DFT results

Task: estimate the PET-OMat-S (machine-learned potential) result for Heusler MnCo2Ti in Fm-3m (fixed MnCo2Sn cell) (remark: without LO-TO splitting).
Answer: highest Γ-point phonon frequency 226 cm^-1

Task: estimate the PBEsol result for Na2Ag2Al in Immm.
Answer: K_0 34 GPa

Task: estimate the r2SCAN+D3(BJ)-ATM result for Rb2NaInI4 in P2/m (ε_biax = +1.5% in the (100) plane).
Answer: mean electronic dielectric constant ε_∞ 3.377 and long-wavelength refractive index n_∞ averaged over polarisation directions 1.838

Q: What does HSE06 give for MgVO3 in Cmcm (under uniaxial strain of -3% in the [001] direction)?
A: The distance from vanadium to the furthest atom in its first coordination sphere is 1.638 Å and the average strain perpendicular to the loading direction is 0.663 %.

Q: What does PBEsol give for Ir2Si in I4/mmm (on the lattice of Pt2Si)?
A: The lowest Γ-point phonon frequency excluding acoustic modes (imaginary reported as negative) is 107.4 cm^-1.

Task: estimate the r2SCAN result for Sr2GeO4 in P21/m (at 4 GPa).
Answer: lowest Γ-point phonon frequency excluding acoustic modes (imaginary reported as negative) 19.04 cm^-1, mean electronic dielectric constant ε_∞ 3.157 and long-wavelength refractive index n_∞ averaged over polarisation directions 1.777

Task: estimate the HSE06 result for Ta2RhRu in P4/mmm (remark: doubtful).
Answer: avg. Fermi velocity v_F 4.519 10⁵ m/s

Q: What does PET-OMAD-S (machine-learned potential) give for CuHg2AlSe4 in I-42m?
A: The elastic constant C44 is 26.54 GPa, the highest Γ-point phonon frequency of the simulation cell is 331.3 cm^-1, the isotropic Poisson ratio (VRH) is 0.355, the v_L (polycrystal) is 3.517 km s⁻¹, the transverse wave speed c_T in a polycrystalline solid is 1.665 km s⁻¹ and the Debye temperature (elastic) is 191.4 K.

Q: What does r2SCAN+D3(BJ) give for AsSBr in P21/m (remark: doubtful)?
A: The electron effective mass m* is 0.39 m_e.

Q: What does HSE06 give for ScIn3O6 in R3 (remark: doubtful: it includes the strain energy of another functional's geometry)?
A: The ΔH_f is -2.12 eV atom⁻¹.

Task: estimate the MACE-MPA-0 (machine-learned potential) result for CaAuZn2Sn in I4mm (on the lattice of CaAuZn2Ge).
Answer: lowest Γ-point phonon frequency excluding acoustic modes (imaginary reported as negative) 42.09 cm^-1

Task: estimate the PBEsol+SOC result for Y2Ge2O7 in C2/m (ε_biax = -1% in the (001) plane) (remark: without LO-TO splitting).
Answer: highest Γ-point phonon frequency 945 cm^-1

Task: estimate the optB88-vdW result for TiCu in Pmmm (on the lattice of TiIr).
Answer: net spin moment 0.49 μ_B/atom

Task: estimate the HSE06 result for TiHf2Ga in P4/mmm.
Answer: DOS near E_F (about ±0.2 eV) 0.598 states/eV per atom

Q: What does HSE12 give for RuCoAl in Cmcm (ε_biax = +1.6% in the (001) plane)?
A: The DOS near E_F (about ±0.2 eV) is 0.229 states/eV per atom, the spin polarization around the Fermi energy is -1.03 %, the highest spin moment of any atom is 2.344 μB, the energy relative to the unstrained structure is 7.502 meV per atom and the half-trace of the in-plane stress tensor (compression negative) is 5.631 GPa.

Q: What does LDA give for HfRu2TiO8 in Cmmm?
A: The ΔH_f is -2.42 eV atom⁻¹.

Q: What does r2SCAN give for RbKAuAs in Ama2 (at 6 GPa)?
A: The lowest Γ-point phonon frequency excluding acoustic modes (imaginary reported as negative) is 51.29 cm^-1.

Q: What does SevenNet-0 (machine-learned potential) give for BaCaOTe in P63mc (remark: without LO-TO splitting)?
A: The highest Γ-point phonon frequency is 529 cm^-1.

Task: estimate the PBEsol result for MnPb2 in I4/mcm ([110], [001] shear strain component = +3%).
Answer: calculated E_gap 0.00 eV

Task: estimate the HISS result for Ba2Sn3O8 in C2/m (ε_biax = +1.5% in the (001) plane).
Answer: mean atomic volume 16.1 Å³/atom

Q: What does rSCAN give for LaScS2 in R3m?
A: The DOS near E_F (about ±0.2 eV) is 0.327 states/eV per atom.

Task: estimate the HSE06 result for Ir3In in Pm-3m.
Answer: lowest Γ-point phonon frequency excluding acoustic modes (imaginary reported as negative) 101.3 cm^-1

Q: What does r2SCAN give for Li5H4F in C2/m?
A: The electron effective mass m* is 0.85 m_e.

Task: estimate the r2SCAN result for Cd2AlIn3O8 in R-3m.
Answer: ΔH_f -1.92 eV atom⁻¹